Simulation summary

1. cubic NiRhPdGa in #216: r²SCAN magnetic moment 0.26 μB per atom
2. trigonal In3Ga3P2As4 in #156: DFT-LDA volume 23.9 Å³ per atom
3. triclinic Pd6CuAuIn2 in #2: HSE volume 15.9 Å³ per atom
4. tetragonal Mn6GaGe in #123: HSE computed band gap 0.00 eV